Calculated properties

DFT-LDA predicts that Se_Bi in Bi2 Ca4 O1 (space group I4/mmm, tetragonal) (sublattice concentration 1/10) (remark: doubtful: it includes the strain energy of another functional's geometry) has a ΔE_sub of -0.70 eV. DFT (PBEsol) predicts that Mn_Hf (6-fold site) in Ge2 Hf3 (space group P4/mbm, tetragonal) (sublattice concentration 1/18) has a ΔE_sub of 2.06 eV. HSE06 hybrid DFT gives P_Bi (site 1 of 2) in As1 Bi2 Sb1 Sc4 (space group P2/m, monoclinic) (sublattice concentration 1/8) (remark: doubtful: it includes the strain energy of another functional's geometry) a ΔE_sub of -0.91 eV. MS-PBEl gives K_Ba (site 1 of 2) in Ba3 Ir2 O9 Sc1 (space group P-3m1, trigonal) (sublattice concentration 1/6) (remark: doubtful: it includes the strain energy of another functional's geometry) a ΔE_sub of 3.17 eV. HSE06 hybrid DFT gives Mo_W in Cu1 Nb4 Ru1 W2 (space group R-3m, rhombohedral) (sublattice concentration 1/8) a ΔE_sub of -0.34 eV. r2SCAN meta-GGA gives Hg substituting for Cu in SrYCuSeTe2 (space group Cmcm) (1 in 6) a ΔE_sub of 1.39 eV. DFT (PBEsol) predicts that Ta_Y (next to 10 Ga and 3 Ni) in Ga4 Ni1 Ru1 Y2 (space group Amm2, orthorhombic) (sublattice concentration 1/8) has a ΔE_sub of 1.82 eV. DFT (PBEsol) predicts that Nb substituting for Ta (site 1 of 2) in Ta2WMoC4 (space group P3m1) (1 in 8) has a ΔE_sub of 0.10 eV. r2SCAN meta-GGA predicts that P_C in Ti2GaC MAX phase (sublattice concentration 1/8) has a ΔE_sub of 1.19 eV. HSE06 hybrid DFT gives Ag substituting for Zn (site 4 of 6) in MgZn3S2Se2 (space group P3m1) (1 in 18) (remark: doubtful: it includes the strain energy of another functional's geometry) a ΔE_sub of 2.56 eV. DFT-LDA gives Bi_Ge in Ge6 Ru7 Sc4 (space group Im-3m, cubic) (sublattice concentration 1/12) (remark: doubtful: it includes the strain energy of another functional's geometry) a ΔE_sub of 1.48 eV. MACE-MPA-0 (machine-learned potential) gives O_C (next to 3 Hf and 3 Zr) in C3 Hf2 Zr2 (space group P-1, triclinic) (sublattice concentration 1/12) a ΔE_sub of -3.32 eV. optB88-vdW predicts that Cl_S (site 1 of 3) in Nb1 S3 Se5 W3 (space group P3m1, trigonal) (sublattice concentration 1/9) (remark: doubtful: it includes the strain energy of another functional's geometry) has a ΔE_sub of 1.03 eV. r2SCAN meta-GGA gives Mg_Ca in K2NiF4-type calcium orthosilicate (space group I4/mmm, tetragonal) (sublattice concentration 1/10) a ΔE_sub of 1.99 eV. r2SCAN meta-GGA gives Au substituting for Cu in HgBa2CuO4 (space group P4/mmm) (1 in 4) (remark: doubtful: two programs disagree under PBEsol) a ΔE_sub of 1.75 eV. r2SCAN meta-GGA gives In substituting for Sn in AuAg2Sn (space group P4/mmm) (1 in 8) a ΔE_sub of -0.38 eV. r2SCAN+SOC gives Zr_Ti in Rh7 Ti1 (space group Fm-3m, cubic) (sublattice concentration 1/4) a ΔE_sub of -0.14 eV. r2SCAN+D3(BJ) predicts that B_Al (site 2 of 4) in Al4 Ga1 In3 P8 (space group P3m1, trigonal) (sublattice concentration 1/12) has a ΔE_sub of 2.30 eV. r2SCAN meta-GGA predicts that Al_Fe in Co7 Fe1 (space group Fm-3m, cubic) (sublattice concentration 1/4) has a ΔE_sub of -0.44 eV. DFT-LDA predicts that Ta_Pd in Cu3Au-type Pd3Sn (sublattice concentration 1/24) (remark: doubtful: it includes the strain energy of another functional's geometry) has a ΔE_sub of 0.93 eV. PET-MAD-S 1.6 (machine-learned potential) predicts that Se_P (8-fold site) in P4 Pd4 Zr3 (space group Immm, orthorhombic) (sublattice concentration 1/12) has a ΔE_sub of 0.39 eV. DFT (PBEsol) predicts that Ga_In (3-fold site) in Ba3 In5 (space group P6_3/mmc, hexagonal) (sublattice concentration 1/20) has a ΔE_sub of 0.13 eV. r2SCAN meta-GGA predicts that Ge substituting for Pt in L12 FePt3 (space group Pm-3m) (1 in 24) (remark: not the ground state) has a ΔE_sub of 0.08 eV. revTPSS predicts that Si substituting for P (site 1 of 2) in Al3P2Sb (space group P3m1) (1 in 18) (remark: doubtful: it includes the strain energy of another functional's geometry) has a ΔE_sub of 1.41 eV. SevenNet-0 (machine-learned potential) predicts that Sb_P in Au2 K1 P1 Se4 (space group I222, orthorhombic) (sublattice concentration 1/4) has a ΔE_sub of -0.19 eV. r2SCAN meta-GGA predicts that Si_Ge in Al3 Ge2 Pd1 Zr3 (space group P31m, trigonal) (sublattice concentration 1/6) has a ΔE_sub of -0.18 eV. HSE06 hybrid DFT predicts that Te_B in zincblende boron monophosphide (sublattice concentration 1/27) (remark: doubtful: it includes the strain energy of another functional's geometry) has a ΔE_sub of 8.61 eV. r2SCAN meta-GGA gives Ti substituting for Hf (site 1 of 2) in Hf2InTe4 (space group P2/m) (1 in 8) a ΔE_sub of 0.36 eV. DFT-LDA gives In_Si (site 2 of 2) in Ge1 Ni2 Pt4 Si2 (space group Pm, monoclinic) (sublattice concentration 1/8) (remark: doubtful: it includes the strain energy of another functional's geometry) a ΔE_sub of 2.21 eV. r2SCAN meta-GGA gives Se substituting for P in PdWP2 (space group P63/mmc) (1 in 16) a ΔE_sub of 0.59 eV. optB88-vdW predicts that Au_Sn in A15 Ta3Sn (sublattice concentration 1/8) (remark: doubtful: it includes the strain energy of another functional's geometry) has a ΔE_sub of -0.39 eV. LAK gives Ga substituting for Sn in Be2Sn2P3As (space group C2) (1 in 8) (remark: doubtful: it includes the strain energy of another functional's geometry) a ΔE_sub of 0.01 eV.